DFT results

CdHgSSe (space group Pmm2, #25); r²SCAN; lattice constant a 4.276 Å; unit-cell edge length b 4.278 Å; unit cell dimension c 6.015 Å; ρ 6.400 g/cc; ⟨d$_{NN}$⟩ 2.588 Å; shortest S–neighbor distance in the first coordination shell 2.560 Å
Ge$_{3}$N$_{8}$Si$_{3}$ (space group Pm, #6), (001) biaxial strain, ε = -1.2%; GGA-PBE; lattice constant a 7.773 Å; unit-cell edge length b 2.977 Å; unit cell dimension c 7.924 Å; ρ 4.296 g/cc; ⟨d$_{NN}$⟩ 1.765 Å; shortest Si–neighbor distance in the first coordination shell 1.723 Å
CrB-type CuZr; GGA-PBEsol; lattice constant a 3.189 Å; unit-cell edge length b 10.40 Å; unit cell dimension c 4.082 Å; ρ 7.588 g/cc; ⟨d$_{NN}$⟩ 2.617 Å; vs experimental value: CuZr (amorphous, metallic glass): density = 7.33 g/cm³
Co$_{3}$Ni (space group P2/m, #10), uniaxial strain ε = +1.5% along [001]; GGA-PBEsol; lattice constant a 4.246 Å; unit-cell edge length b 2.442 Å; unit cell dimension c 8.048 Å; ρ 9.372 g/cc; ⟨d$_{NN}$⟩ 2.440 Å; shortest Ni–neighbor distance in the first coordination shell 2.442 Å
Se$_{5}$TaV (space group I4mm, #107), 2 GPa; GGA-PBEsol; lattice constant a 6.553 Å; unit cell dimension c 11.27 Å; ρ 4.301 g/cc; ⟨d$_{NN}$⟩ 2.300 Å; shortest Ta–neighbor distance in the first coordination shell 2.330 Å; longest Ta bond length in the first coordination shell 2.431 Å
wurtzite SiGe (space group P63mc), -1.5% uniaxial strain along [1-100]; GGA-PBEsol; lattice constant a 3.860 Å; unit cell dimension c 6.452 Å; ρ 3.981 g/cc; ⟨d$_{NN}$⟩ 2.376 Å; shortest Si–neighbor distance in the first coordination shell 2.376 Å; longest Si bond length in the first coordination shell 2.407 Å
calcite-type InBO3 (space group R-3c); r²SCAN; lattice constant a 4.850 Å; unit cell dimension c 15.51 Å; ρ 5.473 g/cc; ⟨d$_{NN}$⟩ 1.538 Å; shortest O–neighbor distance in the first coordination shell 1.379 Å; longest O bond length in the first coordination shell 1.379 Å; vs experimental value: a = 4.823, c = 15.456 Å (calcite type)
Gd$_{2}$In$_{2}$LiZn (space group P$\bar{6}$m2, #187); GGA-PBE; lattice constant a 4.798 Å; unit cell dimension c 7.216 Å; ρ 7.116 g/cc; ⟨d$_{NN}$⟩ 2.948 Å